r²SCAN run on ZnOsO₄ (space group Cmmm, orthorhombic) finished: D_calc = 8.22 g cm⁻³, decomposition energy ΔEd (compound minus competing phases) = 14 meV/atom, E_coh = 4.74 eV atom⁻¹
r²SCAN run on Pt3GaSi5 (space group Imm2) finished: D_calc = 9.11 g cm⁻³, decomposition energy ΔEd (compound minus competing phases) = -4 meV/atom, E_coh = 5.31 eV atom⁻¹, N(EF) = 0.15 per eV per atom
r²SCAN+rVV10 run on ordered Ba₄Mg₀.₅Zn₀.₅MnPd₄ (space group P2/m, monoclinic) finished: D_calc = 5.47 g cm⁻³, decomposition energy ΔEd (compound minus competing phases) = 49 meV/atom, E_coh = 3.65 eV atom⁻¹, N(EF) = 0.47 per eV per atom
GGA-PBEsol run on Zr₆Sn₂C (space group Fm3̄m, cubic) finished: D_calc = 7.40 g cm⁻³, decomposition energy ΔEd (compound minus competing phases) = 75 meV/atom, N(EF) = 0.46 per eV per atom